DFT results

Formula	Space group	System	Theory	Remark	Formation energy [eV]
tetragonal RbLiSe	P4/nmm, tetragonal	neutral lithium vacancy, relative to the pure elements, supercell of 24 atoms	PBEsol+D3(BJ)	doubtful: it includes the strain energy of another functional's geometry	3.13
Pd3Sn2S2	I213	neutral Sn interstitial, 28-atom cell, from the pure elements	hybrid DFT (HSE06)	doubtful: it includes the strain energy of another functional's geometry	1.80
rhombohedral Ti6NbMoC4	R3m, rhombohedral	neutral hydrogen in an interstitial position, relative to the pure elements, supercell of 24 atoms	PET-MAD-S 1.6 (machine-learned potential)	-	-0.80
monoclinic Ga2Al2N3As	Cm, monoclinic	neutral arsenic-on-gallium antisite (site 3 of 4), relative to the pure elements, supercell of 32 atoms	vdW-DF2	doubtful: it includes the strain energy of another functional's geometry	2.46
ZrPt2S2Te4	P3m1	neutral Te-on-Zr antisite, 36-atom cell, from the pure elements	PET-OMat-S (machine-learned potential)	doubtful: it includes the strain energy of another functional's geometry	4.16
triclinic Na2B2Se7	P-1, triclinic	neutral oxygen in an interstitial position, relative to the pure elements, supercell of 44 atoms	DFT (PBEsol)	-	-1.45
Hf3ZrO8	I-42m	neutral Hf vacancy (site 1 of 2), 24-atom cell, from the pure elements	DFT (r2SCAN)	-	17.03
monoclinic K2Zn3O4	C2/c, monoclinic	neutral oxygen vacancy (site 1 of 2), relative to the pure elements, supercell of 36 atoms	DFT (r2SCAN)	-	4.08